Computed values

Task: estimate the SevenNet-l3i5+D3(BJ) (machine-learned potential) result for mercury zinc sulfide (HgZnS₂) (space group P3m1, #156).
Answer: E_form -0.50 eV per atom

Task: estimate the MACE-MPA-0 (machine-learned potential) result for the Pd-Pt-Mn compound PdPtMn₂ (space group F4̄3m, #216) (remark: not the ground state).
Answer: E_form -0.10 eV per atom

Task: estimate the DFT-PBE result for SnGeSb4Te8 (space group Cm).
Answer: E_form -0.06 eV per atom

Q: What does DFT-PBEsol give for sodium lithium scandium sulfide (Na₂LiSc₃S₆) (space group P2/m, #10) (remark: doubtful: it includes the strain energy of another functional's geometry)?
A: The E_form is -1.63 eV per atom.

In experiments on SnO (P4/nmm), the formation enthalpy is -68.4 kcal/mol, or -1.48 eV/atom (single crystal, 298 K).
Task: estimate the DFT (LDA) result for stannous oxide (SnO) (space group Cmc2₁, #36) (remark: doubtful: it relaxed to a cell whose proportions differ from the given one's by over 8%).
Answer: E_form -1.40 eV per atom

Experiment gives AlSb (F-43m) a formation enthalpy of -50.4 kJ/mol, or -0.261 eV/atom (298 K).
Task: estimate the WC result for AlSb (space group I-4m2).
Answer: E_form 0.04 eV per atom

Q: What does DFT-PBE give for zirconium niobium chromium nitride (ZrNb₂CrN₄) (space group Cm, #8)?
A: The E_form is -0.91 eV per atom.

Task: estimate the PET-MAD-S 1.6 (machine-learned potential) result for BaZn2PAs (space group P4mm).
Answer: E_form -0.73 eV per atom

Q: What does DFT-r2SCAN give for vanadium niobium oxide (VNbO₄) (space group P2₁/c, #14) (remark: doubtful: it includes the strain energy of another functional's geometry)?
A: The E_form is -2.80 eV per atom.

Task: estimate the DFT-PBEsol result for beta′-RuTa (initial space group P4/mmm).
Answer: E_form -0.28 eV per atom

Task: estimate the DFT-r2SCAN result for vanadium tin sulfide (VSn₂S₆) (space group P3̄m1, #164) (remark: doubtful: it includes the strain energy of another functional's geometry).
Answer: E_form -0.60 eV per atom

Q: What does SevenNet-0 (machine-learned potential) give for In7N2P3As2 (space group Cm)?
A: The E_form is -0.03 eV per atom.

Q: What does DFT-PBE give for DyGeNi₂Si (space group P4/nmm, #129)?
A: The E_form is -0.78 eV per atom.

Task: estimate the vdW-DF-cx result for S₇TaTeW₃ (space group Cm, #8).
Answer: E_form -0.99 eV per atom

Q: What does DFT-PBEsol give for InGa2AlS6 (space group R3)?
A: The E_form is -0.76 eV per atom.

Task: estimate the PBE+D2 result for a two-dimensional (2D) nanosheet of GeS₄Sb₂ (remark: doubtful: it includes the strain energy of another functional's geometry).
Answer: E_form -0.22 eV per atom

Task: estimate the MACE-MPA-0 (machine-learned potential) result for S₂SeZn₃ (space group I4̄m2, #119).
Answer: E_form -0.78 eV per atom

Task: estimate the rSCAN result for the Ta-W-Mo compound TaW₂Mo (space group P2/m, #10) (remark: doubtful: it includes the strain energy of another functional's geometry).
Answer: E_form -0.08 eV per atom

Q: What does MACE-MPA-0 (machine-learned potential) give for AuB₂C₂Li (space group P3̄m1, #164) (remark: doubtful: it relaxed to a cell whose proportions differ from the given one's by over 8%)?
A: The E_form is -0.01 eV per atom.

Q: What does PBE+U give for thallium iron titanium oxide (TlFeTiO₄) (space group Pnma, #62)?
A: The E_form is -2.24 eV per atom.

Q: What does PBE+U give for iron lead oxide (Fe₂Pb₃O₈) (space group C2, #5)?
A: The E_form is -1.33 eV per atom.

Q: What does DFT-r2SCAN give for the Co-Ni-Ag-Sn compound CoNi₃Ag₂Sn₂ (space group Pm, #6) (remark: doubtful: it includes the strain energy of another functional's geometry)?
A: The E_form is 0.09 eV per atom.

Q: What does AM05 give for cesium tungsten sulfide (CsW₂S₆) (space group Fd3̄m, #227) (remark: doubtful: it includes the strain energy of another functional's geometry)?
A: The E_form is -0.37 eV per atom.

Task: estimate the DFT-r2SCAN result for tungsten hafnium tin sulfide (W₂HfSnS₈) (space group C2/m, #12) (remark: doubtful: it includes the strain energy of another functional's geometry).
Answer: E_form -0.82 eV per atom